Simulation summary

cubic diamond (C), Sn(C)–C(i) center, defect charge -2, Cs point symmetry | PBEsol at r²SCAN's lattice (remark: the defect has a further local mode, which wasn't calculated) | mean distance from C to 2 C neighbours (for the defect's C): 1.352 Å
H diffusion along the Σ11 (332)[1-10] symmetric tilt grain boundary in bcc Mo | DFT-PBEsol (remark: the same calculation in r2SCAN missed its lab check) | segregation energy from its most stable site in bulk Mo (negative if bound): -0.85 eV
reaction Ru(C6H6)(chd)* → Ru(C6H6)* + chd* on Al/Ru-terminated RuAl(110), chd: 1,3-cyclohexadiene | r²SCAN+rVV10//rev-vdW-DF2 (remark: the same calculation in rev-vdW-DF2 missed its lab check; the path may rise further; only an estimate, as no saddle converged; the slab's lower magnetic state isn't used) | activation barrier from the adsorbed reactant: 1.29 eV | energy of the transition state relative to the gas-phase reactant: 0.02 eV
C-doped GaAlAs2 (P-4m2, 1.56% of As sites substituted, 3.4×10²⁰ cm⁻³), neutral dopants arranged periodically in an ordered alloy, fixed undoped r2SCAN cell, without spin-orbit interaction | TASK on r²SCAN geometries (remark: not checked against measurements) | Fermi level below the valence band edge (undoped host with as many holes in rigid bands): 0.126 eV | density of states at the Fermi level (undoped host with as many holes in rigid bands): 4.5e+21 per eV per cm³
a-InGaZnO (In:Ga:Zn = 1:4:1), O atom (bonded to 2 Ga and 1 Zn; 3.39 Å from the defect) at interstitial H (charge +1; as a hydroxyl; nearest metals Ga at 2.5 Å, Ga at 2.5 Å, Ga at 2.8 Å, Ga at 2.8 Å and In at 3.0 Å) | HSE06 on r²SCAN geometries (remark: such values missed their lab check; a learned potential made the glass) | quadrupole coupling C_Q of ¹⁷O: 4.22 MHz
amorphous HfO2 surface model (OH coverage = 6.7 nm⁻²), band of the O-H stretch of hydrogen-bonded OH bonded to two Hf (the higher in wavenumber of 2 such; one mode per cell) at the reacting site after the step O-H* + O-HfCl3* → (O)2HfCl2* + HCl (earlier: HfCl4 binds at O-H and loses Cl as HCl), A_cell = 1.2 nm² | DFT-PBEsol (remark: such values missed their lab check in r2SCAN+rVV10; one small patch, and a learned potential made the glass; the product may have lower forms) | harmonic wavenumber: 3441 cm-1
Ruddlesden-Popper Sr5Zr4O13, stress-free | DFT (LDA) (remark: not checked against measurements) | energy relative to 4 perovskite SrZrO3 + 1 rock-salt SrO: 122.3 meV per formula unit
N_O + H near the interface of amorphous HfO2 on amorphous In3GaZn2O8, in the amorphous In3GaZn2O8, 2.6 Å away from interface 1 | HISS (remark: one site in one model; a metastable level in HSE06; the glass itself may hold the carrier; the passivant doesn't stay bonded at the defect; includes a wider rearrangement of the stack; the same calculation in HSE06 missed its lab check) | transition level above valence band of amorphous In3GaZn2O8 (+2/+1): 2.99 eV
aqueous conversion of [WO2(C4H4O5)(OH)]⁻ (distorted octahedral, singlet, ligand bound by 1 alcohol O and 2 carboxyl O, protonated at carboxyl O) to [WO(C4H3O5)(OH)2]⁻ (octahedral, singlet, ligand bound by 1 alcohol O and 2 carboxyl O), balanced by liquid water; ligand, in any protonation state: L-malate | PBE0-D3(BJ)/SMD//B3LYP-D4 with no outer waters (remark: not checked against measurements) | standard Gibbs energy change at 25 °C: 2.2 kJ/mol
bixbyite In2O3 (Ia-3), C on O's site next to interstitial H, net spin 1 μB at charge 0 and 0 μB at charge -1 | HISS (remark: one charge is never the lowest (negative U); such values missed their lab check) | vertical photoionization energy (electron release from charge -1): 1.73 eV
attack of aqueous OH⁻, accompanied by N(CH3)4⁺, that breaks the Ge–Ge bond of the Ge cluster model GeH(GeH3)(OH)-GeH3, associative reaction path, 1 M etchant as a preformed complex, 3 added explicit waters | LC-ωPBE-D3(BJ)/SMD//B3LYP-D4 (remark: this method missed its lab check; ωB97M-V's barriers for Ge and SiGe are far above those from measured etch rates) | Gibbs energy barrier at 25 °C (largest rise from the reactants or any minimum reached first): 74.7 kJ/mol | log10 of the Eyring rate per bond in s⁻¹ (25 °C, 1 mol/L of preassociated etchant): -0.3
antipolar Pbca ZrO2 co-doped with 6.25% Sc on the cation sublattice and 3.12% H on the anion sublattice, cell and ions relaxed to zero stress, single Zr30Sc2O62H2 SQS cell | HSE06 on r²SCAN+rVV10 geometries (remark: not checked against measurements) | energy relative to the polar Pca21 phase: -5.9 meV per formula unit
amorphous In-Ga-Zn oxide (In:Ga:Zn = 3:1:2), Zn atom (bonded to 4 O; 2.92 Å from the defect) at interstitial H (charge -1; as H on metal; nearest metals In at 1.8 Å, Zn at 2.0 Å, Ga at 2.7 Å, In at 2.8 Å and Zn at 2.9 Å) | DFT-r2SCAN (remark: not checked against measurements; a learned potential made the glass; usually not the lowest form at this charge; includes a lasting rearrangement of the glass; without the cell's charged background, about 0.2 eV higher per unit of positive charge; with the core hole its sign may differ) | initial-state Zn 1s binding-energy shift (relative to its element's mean in the defect-free film): -0.11 eV | initial-state Zn 1s binding-energy shift (relative to the same atom without the defect): -0.43 eV
γ-InSe in space group R3m with Br on 3.12% of its Se sites, N(Br) = 5.3×10²⁰ cm⁻³, bulk layered crystal, neutral dopants (q = 0) in a periodic array, site coordinated by 3 In in the higher-z half of its layer, cell vectors fixed at the undoped r2SCAN+rVV10 lattice, site symmetry 3m, no spin-orbit interaction | r²SCAN on r²SCAN+rVV10 geometries (remark: the same calculation in HSE06 missed its lab check; another form is close in energy, and other methods may prefer it) | calculated change in the band gap (undoped host with as many electrons in jellium): -0.005 eV
thermal ALD of Ni on Ni(111) from Ni(dmap)2, then NH3, doses: 10 Pa for 2 s then 100 Pa for 10 s, with 5 s purges, dmap: 1-dimethylamino-2-propoxide | a mean-field microkinetic model on r²SCAN+rVV10//rev-vdW-DF2 (worse than guessing on published processes) (remark: this model missed its lab check; the model has no sink for the precursor's carbon, so any that stays limits growth; saturation is unsure, as dense layers rebuild the surface) | lowest temperature of the ALD window (scanned from 50 to 400 °C): 275 °C
ZB GaAs, Mg(Ga)–V(As) center, charge +1, spin 1/2, about C3v symmetry, nucleus: As with 4 Ga at 2.43 to 2.49 Å, 2.43 Å from the atom with the most spin, mean of 3 alike | DFT-HSE06 (remark: this charge is never the stable one; not fully relaxed; the isotropic part lacks core polarization; in a test radical the isotropic part was over 25% off the all-electron value) | principal ⁷⁵As hyperfine value (smallest in size): -4.92 MHz | principal ⁷⁵As hyperfine value (middle in size): -6.65 MHz | principal ⁷⁵As hyperfine value (largest in size): 10.7 MHz
Pd interstitial in a-Ta4N, initial guess: largest voids, structure relaxed, mean across sites | RPBE on r²SCAN geometries (remark: the same calculation in r2SCAN missed its lab check; a learned potential made the glass; single hops understate the barrier to diffusion) | barrier of the easiest single hop: 1.93 eV | solution energy at the easiest hop's saddle (against bulk Pd): 1.36 eV
gaseous SiI(NMe2)3, name: tris(dimethylamino)iodosilane | binary-encounter-Bethe (BEB) theory on G0W0 levels//ωB97X-D3(BJ) (remark: not checked against measurements) | electron-impact ionization rate coefficient (Maxwellian electrons, kT = 2 eV): 1.5e-15 m³/s | electron-impact ionization rate coefficient (Maxwellian electrons, kT = 3 eV): 9.7e-15 m³/s | electron-impact ionization rate coefficient (Maxwellian electrons, kT = 5 eV): 5.5e-14 m³/s | electron-impact ionization rate coefficient (Maxwellian electrons, kT = 10 eV): 2.6e-13 m³/s
BH3* dissociation into BH2* + H* on the Ir(111) surface at an acac coverage of 1.9 nm⁻², 1.61 nm² cell, acac: acetylacetonate | harmonic transition-state theory on optB88-vdW//rev-vdW-DF2 (remark: the same calculation in rev-vdW-DF2 missed its lab check on clean surfaces' barriers; any barrier to entering the layer is left out; the saddle is mainly another motion than the bond's breaking; further bonds break past the saddle) | log10 of the reaction probability per collision from the gas (300 °C, if the layer doesn't block it): 0.0
methyl-terminated OSG (SiCOH) with Me/Si = 1.0 (Si22C22O33H66 cell), reaction Si-CH3 + CH3OH → Si-OCH3 + CH4 of one molecule with one Si-CH3 bond, at the saddle point for cleavage of one 1.85 Å bond selected for a low-lying TS, attacked Si coordinated to 2 O and 2 C, departing C to 3 H and 1 Si at 111°, 111° and 112° relative to that bond | r²SCAN+rVV10 (remark: the glass is a bond-switching model) | imaginary wavenumber with the rest of the glass held still: 927 cm-1 | distance from the attacked Si to the leaving C: 2.20 Å | distance from the attacked Si to the molecule's O: 1.82 Å | distance from the molecule's O to the transferred H: 1.09 Å | distance from the leaving C to the transferred H: 1.54 Å
O vacancy near the interface of amorphous Al2O3 on one-layer MoS2, 2.1 Å inside amorphous Al2O3 from interface 1, site coordinated by 3 Al, Fermi level at the valence band maximum of single-layer MoS2, relative to O2 molecules | HISS (remark: one site in one model; a nearby site is lower; a lower state of another sort isn't counted; includes a wider rearrangement of the stack; not converged with the cell's size; an unsure charge correction; a lower structure may be missing; not checked against measurements) | formation energy (charge +2): 1.35 eV
H-saturated Si(100)-2×1 (two H per dimer, one on each Si), band of the Si-H stretch of SiH bonded to three Si (2 modes per cell) at the reacting site after the step Si-H* + CoCp2 → Si-C5H5* + CoH(C5H5), A_cell = 1.2 nm² | DFT-PBEsol (remark: not checked against measurements; the product may have lower forms; rough, from few k-points) | infrared intensity (per cell, summed over both in-plane directions): 40 km/mol
a-SiOCN (11 at.% H, Si40O40N18C10H14 supercell), reaction Si-N + CH3OH → Si-OCH3 + H-N of one molecule with one Si-N bond, one scissile bond (1.75 Å) chosen for a low-lying product state, attacked Si centre bound to 2 O and 2 N, leaving-group N bound to 3 Si at 125° and 126° to the scissile bond | rev-vdW-DF2 on r²SCAN+rVV10 geometries (remark: the same calculation in r2SCAN+rVV10 missed its lab check on reaction energies; the glass is a bond-switching model) | reaction energy (from the free gas and the empty glass, negative if favourable): -1.23 eV
SiH3* → SiH2* + H* on Ru/Si-terminated RuSi(110) (CsCl-type) with 14.4 Si per nm² already adsorbed, lateral cell area: 0.97 nm² | harmonic transition-state theory on r²SCAN+rVV10//rev-vdW-DF2 (remark: the same calculation in rev-vdW-DF2 missed its lab check on clean surfaces' barriers; the surface itself rearranges; the barrier may be too high, as the path starts above the reactants' lowest state) | log10 of the forward rate constant in s⁻¹ (200 °C): 3.5 | log10 of the forward rate constant in s⁻¹ (300 °C): 4.9 | log10 of the forward rate constant in s⁻¹ (400 °C): 5.9 | log10 of the backward rate constant in s⁻¹ (300 °C, per site at unit coverages): 4.8
RhAl (Pm-3m), randomly placed Ni atoms on Rh sites, c = 11.8/100 per lattice site, or 24% relative to Rh sites only, static ions, directional average | LDA + Kubo-Greenwood on PBEsol geometries | residual resistivity: 31.9 μΩ cm | residual resistivity per defect concentration: 2.7 μΩ cm per % of sites
rhombohedral BaTiO3 (R3m), N on O's site | G0W0 from r²SCAN + r²SCAN relaxation energies (remark: a charge may not be stable; the host's gap is unsure; not converged with the cell's size; not checked against measurements) | transition level above valence band (0/-1): 1.50 eV
La/N co-doped SrZrO3 perovskite (1 La replacing Sr and 1 N replacing O per 8 f.u.), most stable configuration found, stress-free, Pm symmetry, pseudocubic setting (a ≤ b ≤ c) | DFT (LDA) (remark: not checked against measurements) | lattice constant a: 4.054 Å | lattice constant b: 4.059 Å | lattice constant c: 4.063 Å | volume per formula unit: 66.85 Å³ | mean bond angle at the anions that join octahedra: 153.3 degrees | largest deviation of a cell angle from 90°: 0.7 degrees
gaseous CoF(iPr-amd), name: (N,N'-diisopropylacetamidinato)fluorocobalt | binary-encounter-Bethe (BEB) theory on G0W0 levels//ωB97X-D3(BJ) (remark: not checked against measurements) | total electron-impact ionization cross section at 70 eV: 30.1 Å² | total electron-impact ionization cross section at 100 eV: 30.1 Å² | total electron-impact ionization cross section at 200 eV: 25.1 Å² | total electron-impact ionization cross section at 500 eV: 15.4 Å² | total electron-impact ionization cross section at 1000 eV: 9.51 Å²
Cu-substituted CdTe (F-43m, 3.12% Cu occupancy on the Cd site, 4.5×10²⁰ cm⁻³), ordered doping with neutral centers, lattice parameters constrained to undoped r2SCAN+rVV10 values, excluding spin-orbit coupling | LAK on r²SCAN geometries (remark: not checked against measurements) | calculated band gap of the undoped host: 1.411 eV
α-cristobalite SiO2(101) surface with 4.9 single silanol groups per nm², loss peak (mostly the O-H stretch of OH bonded to Si) in the infrared difference spectrum (after less before, reacting groups only, field normal to the surface, 20 cm-1 line width) of the step O-SiMe3* + InMe3 → O-InMe2* + SiMe4 (earlier: SiMe3(NMe2) binds at O-H and loses NMe2 as HNMe2), A_cell = 1.6 nm² | r²SCAN+rVV10 (remark: such values missed their lab check in r2SCAN+rVV10; the product may have lower forms) | harmonic wavenumber: 3783 cm-1
amorphous In-Ga-Zn oxide (In:Ga:Zn = 5:1:3), Zn atom (bonded to 5 O at 1.97 to 2.27 Å), defect-free, quenched sample 6 | HSE06 on r²SCAN geometries (remark: such values missed their lab check; a learned potential made the glass; the sign means little, as η is near 1) | quadrupole coupling C_Q of ⁶⁷Zn: 18.5 MHz
OH-terminated α-Al2O3(0001) with a bridging-OH coverage of 15.3 per nm², reaction O-H* + O-WCl4* → (O)2WCl3* + HCl (later ligand exchange; following O-H* + WCl5 → O-WCl4* + HCl; the grafted W is bonded to one O of the surface), lateral cell area of 1.37 nm² | rev-vdW-DF2//r²SCAN+rVV10 (remark: not checked against measurements) | reaction energy (to the separated products, at the best site found): 0.15 eV